{"compound": "BeO (wurtzite), Mg content 4.17% of cation sites", "system": "stress-free, one quasi-random Be46Mg2O48 cell", "method": "r2SCAN+rVV10", "average Born dynamical charge of Be transverse to the c axis [e]": 1.81, "mean Z*∥(Be), parallel to c [e]": 1.86, "average Born dynamical charge of Mg transverse to the c axis [e]": 1.91, "mean Z*∥(Mg), parallel to c [e]": 2.02, "average Born dynamical charge of O transverse to the c axis [e]": -1.81, "mean Z*∥(O), parallel to c [e]": -1.87}
{"compound": "monoclinic (P21/c) Hf0.5Zr0.5O2 with Be on 3.12% of the cation sites and compensating vacancies on 1.56% of the O sites", "system": "clamped to the polar phase's (111) plane at 0% biaxial strain, in its own lowest orientation, one quasi-random Zr16Hf15BeO63 cell", "method": "r2SCAN+rVV10", "remark": "the monoclinic phase is strongly distorted", "mean BEC of Be [e]": 2.00, "mean BEC of Hf [e]": 5.23, "mean BEC of Zr [e]": 5.28, "mean BEC of O [e]": -2.62}